## LaCoH6 in R-3m
PET-OMat-S (machine-learned potential) results
Voigt–Reuss–Hill shear modulus: 43.95 GPa
Young's modulus (Voigt–Reuss–Hill average): 108.5 GPa
elastic constant C11: 147.4 GPa
elastic constant C12: 36.38 GPa
elastic constant C13: 33.49 GPa
elastic constant C33: 115.3 GPa

## BaSrSbCl in R3m
PET-MAD-S 1.6 (machine-learned potential) results
Voigt–Reuss–Hill shear modulus: 13.72 GPa
Young's modulus (Voigt–Reuss–Hill average): 34.72 GPa
elastic constant C11: 44.76 GPa
elastic constant C12: 18.86 GPa
elastic constant C13: 14.47 GPa
elastic constant C33: 37.85 GPa

## Sr5Se4Te in I4/m
PET-MAD-S 1.6 (machine-learned potential) results
Voigt–Reuss–Hill shear modulus: 27.51 GPa
Young's modulus (Voigt–Reuss–Hill average): 67.78 GPa
elastic constant C11: 89.76 GPa
elastic constant C12: 22.55 GPa
elastic constant C13: 14.75 GPa
elastic constant C33: 96.05 GPa

## Zn3CdSSe3 in Cm
Stillinger-Weber (force field) results
Voigt–Reuss–Hill shear modulus: 32.61 GPa
Young's modulus (Voigt–Reuss–Hill average): 84.55 GPa
Poisson's ratio ν_H in the Hill approximation: 0.296
v_L (polycrystal): 4.673 km s⁻¹
shear sound speed (polycrystalline): 2.515 km s⁻¹
Debye temperature from elastic constants: 292.9 K

## ScCo2ZnGe2 in P-3m1
MACE-MPA-0 (machine-learned potential) results
Voigt–Reuss–Hill shear modulus: 53.58 GPa
Young's modulus (Voigt–Reuss–Hill average): 138.7 GPa
elastic constant C11: 229.3 GPa
elastic constant C12: 90.26 GPa
elastic constant C13: 67.86 GPa
elastic constant C33: 139.3 GPa

## RhAg2CsCl6 in R-3
MACE-MPA-0 (machine-learned potential) results
Voigt–Reuss–Hill shear modulus: 5.98 GPa
Young's modulus (Voigt–Reuss–Hill average): 16.01 GPa
elastic constant C11: 33.00 GPa
elastic constant C12: 18.60 GPa
elastic constant C13: 8.89 GPa
elastic constant C33: 19.86 GPa

## Ta4P4Te3Se in C2
PET-MAD-S 1.6 (machine-learned potential) results
Voigt–Reuss–Hill shear modulus: 70.75 GPa
Young's modulus (Voigt–Reuss–Hill average): 169.0 GPa
frequency of the highest optical mode at Γ in the computed cell: 353.2 cm⁻¹
alloy formation enthalpy from the Immm parent compounds TaPSe and TaPTe: 13.97 meV per atom
Poisson's ratio ν_H in the Hill approximation: 0.195
v_L (polycrystal): 4.438 km s⁻¹

## InZnPt in F-43m
PET-OMAD-S (machine-learned potential) results
Voigt–Reuss–Hill shear modulus: 17.92 GPa
Young's modulus (Voigt–Reuss–Hill average): 50.81 GPa
elastic constant C11: 126.7 GPa
elastic constant C12: 90.27 GPa
elastic constant C44: 17.73 GPa
Poisson's ratio ν_H in the Hill approximation: 0.417